First-principles data

Calculations on CoNiTe₂ (space group P3̄m1) with DFT-PBE yield a DOS within ~0.4 eV of E_F of 0.815 states/eV per atom.

With DFT-PBE, we obtain for the (001) facet of W₂MoSi₆ (space group C222) (d_slab = 6.6 Å) an E_vac − E_F of 4.3 eV.

Calculations on the (11-20) surface of Al4P3As (space group R3m) (7.9 Å film) with DFT-HSE06 yield an electron affinity of 4.1 eV.

Calculations on PdZnAl4 (space group I422) with PW91 yield a DOS within ~0.4 eV of E_F of 0.349 states/eV per atom.

Calculations on Al3PAs2 (space group Imm2) with DFT-PBE yield a static k value of 11.

With DFT (LDA), we obtain for the (112̄0) facet of AuGaTe₂ (space group P3m1) (d_slab = 8.8 Å) an electron affinity of 4.5 eV.

Calculations on Mg₃Zn₂O₅ (space group C2/m) with DFT (LDA) yield a frequency of the lowest Γ-point optical mode (negative values denote imaginary frequencies) of 141.8 1/cm.

Calculations on Ga substituting for Sn (next to 1 C) in Sn2CGe (space group Cm) (1 in 18) with DFT-r2SCAN yield a DOS within ~0.4 eV of E_F of 0.080 states/eV per atom.